First-principles data

gas-phase dissociative electron attachment e⁻ + SiMe3(NH2) → SiMe3 + NH2⁻
functional: ωB97M-V//ωB97X-D3(BJ)
remark: not checked against measurements
0 K thermochemical threshold energy: 4.05 eV

α-cristobalite SiO₂(101) slab with single (Q3) silanols at a coverage of 4.9 nm⁻², C atom (in C8H21HfN2O2; bonded to 2 H, N and C; one of 2 alike) of the adsorbed product of the step O-Hf(NEtMe)3* + glycol → O-Hf(NEtMe)2(OCH2CH2OH)* + HNEtMe (earlier: Hf(NEtMe)4 binds at O-H and loses NEtMe as HNEtMe), adsorbate coverage of 0.61 per nm²
functional: HSE06 ΔSCF on r²SCAN+rVV10 geometries
remark: not checked against measurements; the product may have lower forms
carbon 1s core-electron binding energy shift (ΔCEBE) from C bonded to 2 H, N and C in gaseous tetrakis(ethylmethylamino)hafnium: -0.01 eV

amorphous In-Ga oxide (In:Ga = 2:1), In atom (with a share of the trapped electrons; neighbours O at 2.05, 2.25 and 2.35 Å; H at 2.23 Å; nearest metal In at 2.91 Å; 1.71 Å from the defect) at an O vacancy holding one H (charge -1; as H on metal; the missing O was bonded to 3 In and 1 Ga; nearest metals In at 1.7 Å, Ga at 2.2 Å, In at 2.2 Å, Ga at 2.5 Å and Ga at 3.5 Å)
functional: HSE06 on r²SCAN geometries
remark: such values missed their lab check, which had only other elements; a learned potential made the glass; metals trap two of the electrons, and in HSE06 such forms are almost never as stable as charge +1
nuclear quadrupole interaction constant C_Q(¹¹⁵In): -461 MHz
asymmetry η_Q of the quadrupole coupling tensor: 0.77

vapor-phase ZrCl(NH₂)₃ splitting into neutral ZrCl(NH₂)₂ and NH₂ fragments
functional: PBE0-D3(BJ)//ωB97X-D3(BJ)
remark: not checked against measurements
BDE at 0 K: 4.13 eV

4H-SiC, C monovacancy (V_C), at a cubic (k) C lattice site, total spin moment 0 μB in the +2 charge state and 1 μB in the +1 charge state
functional: r²SCAN
remark: such energies were too low in their lab check
vertical PL energy, conduction band electron captured by the defect at q = +2: 0.87 eV
vertical photoionization energy for electron emission from charge state +1: 1.96 eV
vertical PL energy, valence band hole captured by the defect at q = +1: 0.65 eV
E_opt (vertical), hole photoionization to the valence band from charge +2: 1.73 eV

single titanium solute atom on a substitutional site 4.6 Å below the (100) surface of tungsten
functional: r²SCAN+rVV10 on rescaled rev-vdW-DF2 geometries
remark: the same calculation in rev-vdW-DF2 missed its lab check on pure metals
energy to replace one tungsten atom with titanium using the elemental solids as reservoirs: -0.45 eV

β-Ga2O3 [C2/m], Fe migration by the interstitial mechanism, path: the lowest for long-range travel along one line, charge +3
functional: r²SCAN
remark: a rival form or path lies close; the supercell may bias an open shell's anisotropy; not checked against measurements
E_m(ΔV/V_0 = -1.5%, hydrostatic strain): 0.649 eV
E_m(ΔV/V_0 = +1.5%, hydrostatic strain): 0.690 eV
activation energy for migration under -2% biaxial strain in the (001) plane: 0.754 eV
activation energy for migration under +2% biaxial strain in the (001) plane: 0.629 eV
diffusion barrier under uniaxial [100] loading, strain -1%: 0.677 eV
diffusion barrier under uniaxial [100] loading, strain +1%: 0.677 eV

bare TiN(100) surface, surface Ti atom (bonded to 5 N, and to F of the adsorbate; 0.1 Å below the adsorbate-free surface's top heavy atom; one of 4 alike) beside intact adsorbed SiF4, adsorbate coverage of 0.86 per nm²
functional: RPBE ΔSCF on r²SCAN+rVV10 geometries
remark: its lab check passed, but had no case like this
Ti 2p3/2 binding energy shift relative to the substrate peak: 0.05 eV

hexagonal palladium silicide Pd₂Si [P6̄2m], V_Pd-V_Si divacancy
functional: r²SCAN
remark: not checked against measurements; may depend on the cell's size; the crystal distorts easily, so it may depend on the cell
binding energy E_b for Si vacancy and Pd vacancy (energy released on pairing): 0.15 eV

monoclinic ZrO₂ [P2₁/c], Zr-site vanadium
functional: DD-RSH-CAM
d_min(V–O), q = -2: 2.06 Å
V off-site displacement, q = -2: 0.22 Å

solid Hf(C5H5)2(Me)Cl, molecular crystal, P21/c, Z = 4 per primitive cell, hypothetical packing taken from the Zr analogue, ordered model of a disordered structure
functional: r²SCAN+rVV10//rev-vdW-DF2
remark: the same calculation in rev-vdW-DF2 missed its lab check on differences between like compounds
E_sub (no ZPE or thermal corrections): 106.9 kJ/mol
latent heat of sublimation at 298 K, estimated by subtracting 2RT from the static energy: 101.9 kJ/mol

Pt(MeCp)Me3 adsorbed on Si0.5Ge0.5(100), with OH on each dimer's Si and H on its Ge, on alternate sides of the row, coverage 0.82 per nm², intact
functional: r²SCAN+rVV10
remark: one random arrangement of the alloy
closest nonbonded contact between adsorbate Pt and surface H: 2.57 Å
largest change in Pt-C bond length on adsorption: -0.029 Å

low-density amorphous InGaZnO₄ (4.75 g/cm³), In atom (bonded to 6 O at 2.14 to 2.29 Å), no defects, quench #8
functional: HSE06 on r²SCAN geometries
remark: such values missed their lab check, which had only other elements; a learned potential made the glass; the sign means little, as η is near 1
nuclear quadrupole interaction constant C_Q(¹¹⁵In): -144 MHz

isolated slab with 8 metal-atom layers built from bulk P21/c HfO₂ in the (001) orientation, clean slab with optimized in-plane lattice vectors, areas as cleaved
functional: HSE06 on r²SCAN+rVV10 geometries
remark: not checked against measurements; the k-mesh can miss a band edge
χ (bulk CBM, two-surface average): 3.01 eV

F on O's site in amorphous In-Ga-Zn oxide (In:Ga:Zn = 4:2:3), at an O site originally bonded to In at 2.07 Å, In at 2.10 Å, In at 2.17 Å, Fermi level at the conduction band minimum, against ½F2 and ½O2
functional: HSE06
remark: a learned potential made the glass; not checked against measurements; one site in one model
formation energy in charge state +1: -1.45 eV

the reaction CHOH* → COH* + H* on Al/Ir-terminated IrAl(110)
functional: harmonic transition-state theory on RPBE//rev-vdW-DF2
decadic logarithm of the forward rate coefficient in s⁻¹ at 200 °C: 2.9
decadic logarithm of the forward rate coefficient in s⁻¹ at 300 °C: 4.7
decadic logarithm of the forward rate coefficient in s⁻¹ at 400 °C: 5.9
300 °C reverse rate constant per site at unit coverages, log10(k/s⁻¹): 1.3

gas-phase dissociation InMe2(OAc) → InMe2 + OAc
functional: ωB97M-V//ωB97X-D3(BJ)
remark: not checked against measurements
BDE at 0 K: 4.66 eV

polar orthorhombic (Pca21) ZrO2 with Ga on 3.12% of the cation sites and Nb on 3.12% of the cation sites, stress-free, one quasi-random Zr30GaNbO64 cell, single domain, axis 1 the long one and 3 along the polarization as counted from fluorite
functional: LDA
remark: not checked against measurements
elastic constant C11: 382 GPa
elastic constant C22: 384 GPa
elastic constant C33: 373 GPa
elastic constant C23: 129 GPa
elastic constant C13: 121 GPa
elastic constant C12: 154 GPa

CHNH(ads) → HCN(ads) + H(ads) on Si-terminated CoSi₂(111)
functional: optB88-vdW//rev-vdW-DF2
remark: not checked against measurements
reaction energy for separately adsorbed reactants and products: 0.26 eV

PF3 adsorbed on Co(0001)
functional: r²SCAN+rVV10//rev-vdW-DF2
remark: the same calculation in rev-vdW-DF2 missed its lab check on binding energies
ΔG of adsorption at 200 °C and a pressure of 10 Pa, harmonic adsorbate model: -0.51 eV
ΔG of adsorption at 300 °C and a pressure of 10 Pa, harmonic adsorbate model: -0.26 eV
ΔG of adsorption at 400 °C and a pressure of 10 Pa, harmonic adsorbate model: -0.01 eV

gas-phase dissociative electron attachment e⁻ + SiHMeCl2 → SiMeCl2⁻ + H
functional: r²SCAN-D4//ωB97X-D3(BJ)
remark: not checked against measurements
0 K thermochemical threshold energy: 1.74 eV

a-In–Ga–Zn–O with cation ratio In:Ga:Zn = 3:1:2, O atom (bonded to 3 In; 3.99 Å from the defect) at an O vacancy (charge 0; the missing O was bonded to 2 In, 1 Ga and 1 Zn; nearest metals Ga at 1.5 Å, In at 1.9 Å, Zn at 2.0 Å, In at 2.6 Å and Ga at 3.0 Å)
functional: HSE06 on r²SCAN geometries
remark: such values missed their lab check; a learned potential made the glass
C_Q(¹⁷O): 4.97 MHz

Ni(Me-amd)2 adsorbed on Ni(111), Me-amd: N,N'-dimethylacetamidinate
functional: rev-vdW-DF2
d_min(Ni_ads-Ni_surf): 2.50 Å
shortest N–Ni bond length between adsorbate and surface: 1.94 Å
shortest C–Ni bond length between adsorbate and surface: 2.02 Å
d_max(Ni-N) within the adsorbate: 1.95 Å
d_max(C-N) within the adsorbate: 1.47 Å
d(C–C) in the adsorbate: 1.51 Å

O₂⁻ formation by electron attachment to gas-phase HO₂ with loss of a neutral hydrogen atom, parent molecule: hydroperoxyl radical
functional: B2GP-PLYP-D3(BJ)//ωB97X-D3(BJ)
remark: not checked against measurements
0 K thermochemical threshold energy: 1.53 eV

monoclinic ordered Hf₀.₅Zr₀.₅O₂ [Pc], Hf-site Fe (Fe_Hf), polar orthorhombic phase, Hf and Zr in alternate (001) planes, charge 0, spin 3, about C1 symmetry, nucleus: Zr with 7 O at 2.02 to 2.29 Å, 3.69 Å from the atom with the most spin
functional: r²SCAN on HSE06 geometries
remark: not checked against measurements; a lower, rearranged state exists
quadrupole interaction constant eQV_zz/h for zirconium-91: 21.5 MHz

single Cd atom on free-standing graphene with a V4 pore formed by removing a C atom together with its three nearest neighbours, 6 rim atoms each capped by one H, at its final position after adsorption
functional: r²SCAN+rVV10
remark: this method missed its lab check
out-of-plane distance from the center plane of the sheet: 3.27 Å

bare RuAl(110) surface, surface Al atom (bonded to 6 Ru and 3 Al, and to O of the adsorbate; level with the adsorbate-free surface's top heavy atom) beside reacted HCOOH (split into CHO2 (on Al and Ru) and H (on Ru)), adsorbate coverage of 1.00 per nm²
functional: RPBE ΔSCF on r²SCAN+rVV10 geometries
remark: its lab check passed, but had no case like this; other products may be lower
Al 2p3/2 binding energy shift relative to the substrate peak: 0.69 eV

gaseous SeO2F2, name: difluorodioxoselenium
functional: ωB97M-V//ωB97X-D3(BJ)
remark: not checked against measurements
vertical ionization energy: 13.21 eV
adiabatic IE: 12.63 eV
vertical first electron affinity: 0.86 eV
vertical photodetachment energy of the anion: 5.01 eV

GeCl₂Br⁻ formation by electron attachment to gas-phase GeCl₂Br₂ with loss of a neutral bromine atom
functional: B2GP-PLYP-D3(BJ)//ωB97X-D3(BJ)
remark: not checked against measurements
0 K thermochemical threshold energy: -0.66 eV

dissociative ionization of gas-phase GeS₂ by electron impact to give GeS⁺ + S + 2e⁻
functional: PBE0-D3(BJ)//ωB97X-D3(BJ)
remark: not checked against measurements
0 K thermochemical threshold energy: 12.66 eV

dissociation of gaseous MnCl into Mn and Cl atoms
functional: ωB97M-V//ωB97X-D3(BJ)
remark: not checked against measurements
BDE at 0 K: 3.33 eV

the reaction Ti(N(CH3)2)2* + H* → Ti(N(CH3)2)* + HN(CH3)2* on Si-terminated TiSi(210) (axes b < c < a)
functional: RPBE//rev-vdW-DF2
remark: a lower minimum lies just before the saddle; only an estimate, as no saddle converged
barrier height from the separately adsorbed reactants: 0.95 eV